First-principles data

At the HSE06 level, RbYIn2F6 (R3, No. 146) (remark: doubtful) shows a calculated direct gap E_g,dir of 4.418 eV.